Computed values

- loss of one Br atom from adsorbed SiBr4 to the Mo(111) surface, leaving SiBr3* and Br*: RPBE//rev-vdW-DF2 (remark: it probably has a faster way to split; no saddle, as the path falls straight to the products; a reactant or product has no intact minimum; further bonds break past the saddle) energy of the highest point on the proposed path relative to the gas-phase reactant 0.09 eV
- Ir(CH2CHCH2)3(a) → Ir(CH2CHCH2)2(a) + CH2CHCH2(a) on Ir(111) precovered with 5.6 × 10¹⁴ NH/cm², in-plane cell area 1.61 nm²: r²SCAN+rVV10//rev-vdW-DF2 (remark: the same calculation in rev-vdW-DF2 missed its lab check on clean surfaces' barriers; the layer has a lower arrangement that the search missed; the search may have missed a lower arrangement of the layer; any barrier to entering the layer is left out; no saddle, and the path may rise further) energy of the highest point on the proposed path relative to the gas-phase reactant -0.40 eV
- surface reaction SiH2Cl2* → SiHCl2* + H* on CsCl-type RuSi (110), Ru/Si-terminated, carrying 12.3 O per nm² beforehand, in-plane cell area 0.97 nm²: optB88-vdW//rev-vdW-DF2 (remark: the same calculation in rev-vdW-DF2 missed its lab check on clean surfaces' barriers; the layer has a lower arrangement that the search missed; the surface itself rearranges; the search may have missed a lower arrangement of the layer; may include a further rebuilding of the surface; any barrier to entering the layer is left out; no saddle, and the path may rise further) energy of the highest point on the proposed path relative to the gas-phase reactant 0.07 eV
- reaction Ti(CH3)Cl3* → TiCl3* + CH3* on Al-terminated γ-TiAl(110) precovered with 8.8 Cl per nm², in-plane cell area 1.37 nm²: RPBE//rev-vdW-DF2 (remark: the layer has a lower arrangement that the search missed; the surface itself rearranges; counts from the reactant's rearranged layer; the top may be too high, as its layer is in a higher form than the reactant's; the search may have missed a lower arrangement of the layer; may include a further rebuilding of the surface; the layer is metastable; no saddle, and the path may rise further) energy of the highest point on the proposed path relative to the gas-phase reactant 3.76 eV